(001) spinel MnO2 surface, 8.0 Å thick film; N12-SX (remark: not the ground state); computed band-gap energy: 2.10 eV [experiment: bulk MnO2 (β): band gap 0.26 eV (thermal gap from intrinsic conduction, intrinsic conductivity vs temperature)]
cesium lithium aluminum chloride (Cs2LiAlCl6) (No. 164), substitutional Sn impurity at the Al site (Sn_{Al}), dopant: Sn, 25%; r2SCAN meta-GGA; total spin magnetic moment of the cell: 1 μ_B; largest atomic spin magnetic moment: 0.306 μ_B
InAl3P2As2 (No. 38); r2SCAN meta-GGA; cell length a: 4.005 angstrom; b: 8.044 angstrom; unit-cell parameter c: 11.36 angstrom
Sr4O3 (P-43m); MACE-MPA-0 (machine-learned potential); shear modulus (VRH average): 14.82 GPa; Hill Young's modulus EH: 37.85 GPa; elastic modulus C11: 38.87 GPa; elastic modulus C12: 22.95 GPa; elastic modulus C44: 22.45 GPa; polycrystalline Poisson's ratio ν (Hill average): 0.277
iron boride (FeB2) (No. 194), (10-10) surface, 9.6 Å thick film; AM05; DOS near EF (about ±0.2 eV): 0.406 states/eV per atom; spin polarisation in the vicinity of the Fermi level: -5.25 %; largest atomic spin magnetic moment: 0.858 μ_B
Ca-Sc-Pt-Al compound CaScPt2Al (No. 119); r2SCAN meta-GGA; computed band-gap energy: 0.00 eV
RuAsSe (No. 4); r2SCAN meta-GGA; V/N: 17.7 Å3/atom
Y-Pd-Zn compound YPd2Zn4 (No. 136), neutral Zn vacancy (V_{Zn}), 28-atom supercell, referenced to the pure elements; GGA-PBEsol; formation enthalpy: 1.32 eV
tin germanide (SnGe7) (No. 12), neutral antisite Ge on the Sn sublattice (Ge_{Sn}), simulation box of 32 atoms; GFN1-xTB (tight binding); DOS near EF (about ±0.4 eV): 0.067 states/eV per atom
(311) cubic CaF2 surface, 11.4 Å thick film; HSE06 hybrid DFT; mean distance to the closest neighbouring atom: 2.242 angstrom; slab thickness d between the centres of the outermost atoms: 10.58 angstrom; minimum nearest-neighbour distance: 2.106 angstrom
AgAu2InSb2 (P-4m2); GGA-PBEsol; DOS near EF (about ±0.4 eV): 0.368 states/eV per atom
Y3AlO (Pm-3m), neutral O vacancy, 40-atom cell; SCAN; DOS near EF (about ±0.4 eV): 0.613 states/eV per atom
La6CO5 (No. 12), neutral interstitial H atom (H_{i}), 36-atom supercell, referenced to the pure elements; TM (remark: doubtful: it includes the strain energy of another functional's geometry); formation enthalpy: -0.12 eV
GaAl3B2P6 (No. 5), substitutional Ge impurity at the P site (Ge_{P}) (next to 2 Al and 2 B), 1/18 substitution; CAM-B3LYP; computed ε(lowest unoccupied) − ε(highest occupied): 2.937 eV; total spin magnetic moment of the cell: 1 μ_B; largest atomic spin magnetic moment: 0.173 μ_B
Rh-Pt-Al compound Rh3PtAl4 (No. 123), neutral antisite Pt on the Al sublattice (Pt_{Al}) (next to 8 Rh), 32-atom supercell, referenced to the pure elements; GGA-PBEsol; formation enthalpy: 2.53 eV
V5Cr3 (P4/mmm), (110) surface, 10.2 Å film; r²SCAN+rVV10 (remark: doubtful: it includes the strain energy of another functional's geometry); surface energy γ: 3.25 J m⁻²